Simulation summary

formula  space group  method  remark  bulk modulus K [GPa]
rhombohedral MgPb₄Se₅  R3̄m  PET-OMAD-S (machine-learned potential)  -  51
monoclinic Al₂GaInN₆Sc₂  Pm  DFT-PBEsol  -  219
InBiSe  P21/m  rVV10  -  19
tetragonal Ca₅OSe₄  I4̄m2  MACE-MPA-0+D3(BJ) (machine-learned potential)  -  41
rhombohedral MgNZr₂  R3m  DFT-PBEsol  -  99
PtPdAgGa  P4mm  PET-OMat-S (machine-learned potential)  -  139
rhombohedral Ba₂HgNi  R3m  DFT-PBEsol  -  18
CsKSeS  P3m1  DFT-PBEsol  -  16
tetragonal Fe₂Y₃Zn  P4/mmm  MACE-MPA-0 (machine-learned potential)  doubtful: it relaxed to a cell whose proportions differ from the given one's by over 8%  48
tetragonal InLa₂MgN  P4/mmm  DFT-PBEsol  -  73
RbBiSTe  R3m  PET-OMat-S+D3(BJ) (machine-learned potential)  -  33
SiSeSF5  Cm  rVV10  -  36
trigonal CNbSnTi  P3̄m1  DFT-PBEsol  -  157
rhombohedral CGaZr₂  R3̄m  DFT-PBEsol  -  135
tetragonal PtTi₂  I4/mmm  DFT-PBEsol  -  177
orthorhombic Al₅AsNP₃  Imm2  PET-OMAD-S (machine-learned potential)  -  92
orthorhombic B₄TiY  Immm  DFT-PBEsol  -  208
rhombohedral Cd₅Mg₂Se₂Te₅  R3m  SevenNet-0 (machine-learned potential)  -  36
hexagonal Be₂Nb  P6/mmm  PET-MAD-S 1.6 (machine-learned potential)  -  147
monoclinic B₂CaNi₂  C2/c  MACE-MPA-0 (machine-learned potential)  -  117
Ba2AgAu  P3m1  MACE-MPA-0 (machine-learned potential)  -  11
CoPt2Cu  P4/mmm  hybrid DFT (HSE06)  -  185
Zr3S2Se4  P3m1  rVV10  -  37
hexagonal B₆MgTi₂  P6/mmm  PET-MAD-S 1.6 (machine-learned potential)  -  167